compound  system  theory  remark  result
HfO2 + 9.38 at.% Sc + 9.38 at.% V (cation basis), orthorhombic Pbca, antipolar  stress-free, one quasi-random Hf26Sc3V3O64 cell  r²SCAN+rVV10  -  effective number of nearest neighbors of O 3.3; average bond length l_av of O 2.094 Å
(Sr, Ta)-codoped t-ZrO2 (P42/nmc) with dopants on 6.25% and 12.5% of cation sites, respectively  stress-free, one quasi-random Zr26Ta4Sr2O64 cell  r²SCAN+rVV10  the tetragonal cell is distorted, and is tetragonal only on average  effective number of nearest neighbors of O 3.0; average bond length l_av of O 2.115 Å
Hf0.5Zr0.5O2 in the tetragonal P42/nmc structure with Y replacing 3.12% of the cations and F replacing 1.56% of the anions  stress-free, one quasi-random Zr16Hf15YO63F cell  r²SCAN+rVV10  -  effective number of nearest neighbors of O 3.3; average bond length l_av of O 2.149 Å; effective number of nearest neighbors of F 3.3; average bond length l_av of F 2.260 Å
(Al, W)-codoped t-HfO2 (P42/nmc) with dopants on 6.25% and 3.12% of cation sites, respectively  stress-free, one quasi-random Hf29Al2WO64 cell  r²SCAN+rVV10  the tetragonal cell is distorted, and is tetragonal only on average  effective number of nearest neighbors of O 3.1; average bond length l_av of O 2.088 Å
monoclinic (P21/c) HfO2 with Y on 3.12% of the cation sites and P on 3.12% of the cation sites  stress-free, one quasi-random Hf30YPO64 cell  r²SCAN+rVV10  -  effective number of nearest neighbors of O 3.2; average bond length l_av of O 2.087 Å
Ti-doped polar orthorhombic Hf0.5Zr0.5O2 (Pca2₁) with Ti on 12.5% of cation sites  clamped to the polar phase's (111) plane at 0% biaxial strain, in its own lowest orientation, one quasi-random Hf14Zr14Ti4O64 cell  r²SCAN+rVV10  -  effective number of nearest neighbors of O 3.3; average bond length l_av of O 2.113 Å
polar orthorhombic (Pca21) Hf0.5Zr0.5O2 with Sr on 6.25% of the cation sites and compensating vacancies on 3.12% of the O sites  clamped to the polar phase's (111) plane at 0% biaxial strain, in its own lowest orientation, one quasi-random Hf15Zr15Sr2O62 cell  r²SCAN+rVV10  -  effective number of nearest neighbors of O 3.3; average bond length l_av of O 2.134 Å
polar orthorhombic (Pca21) ZrO2 with La on 6.25% of the cation sites and Ta on 6.25% of the cation sites  clamped to the polar phase's (001) plane at +2% biaxial strain, in its own lowest orientation, one quasi-random Zr28La2Ta2O64 cell  r²SCAN+rVV10  -  effective number of nearest neighbors of O 3.2; average bond length l_av of O 2.148 Å
zinc-blende-type ZnO alloyed with Na and B at cation fractions of 16.7% and 16.7%, respectively  stress-free, one quasi-random Zn32Na8B8O48 cell  r²SCAN+rVV10  -  effective number of nearest neighbors of O 2.4; average bond length l_av of O 1.695 Å
polar orthorhombic (Pca21) Hf0.5Zr0.5O2 with La on 12.5% of the cation sites and compensating vacancies on 3.12% of the O sites  clamped to the polar phase's (001) plane at +2% biaxial strain, in its own lowest orientation, one quasi-random Hf14Zr14La4O62 cell  r²SCAN+rVV10  the best-oriented polar phase is strongly distorted  effective number of nearest neighbors of O 3.1; average bond length l_av of O 2.150 Å
zinc-blende-type ZnO alloyed with Li and B at cation fractions of 25% and 25%, respectively  stress-free, one quasi-random Zn24Li12B12O48 cell  r²SCAN+rVV10  -  effective number of nearest neighbors of O 2.1; average bond length l_av of O 1.567 Å
polar orthorhombic (Pca21) Hf0.75Zr0.25O2 with Gd on 12.5% of the cation sites and compensating vacancies on 3.12% of the O sites  stress-free, one quasi-random Hf21Zr7Gd4O62 cell  r²SCAN+rVV10  -  effective number of nearest neighbors of O 3.3; average bond length l_av of O 2.142 Å
polar orthorhombic (Pca21) HfO2 with Al on 9.38% of the cation sites and V on 9.38% of the cation sites  stress-free, one quasi-random Hf26Al3V3O64 cell  r²SCAN+rVV10  -  effective number of nearest neighbors of O 2.9; average bond length l_av of O 2.044 Å
antipolar orthorhombic Hf0.5Zr0.5O2 (space group Pbca) with substitutional silicon at 3.12% of cation sites and charge-uncompensated vacancies at 3.12% of O sites  stress-free, one quasi-random Zr16Hf15SiO62 cell  r²SCAN+rVV10  an electronic state is unsure  effective number of nearest neighbors of O 3.3; average bond length l_av of O 2.119 Å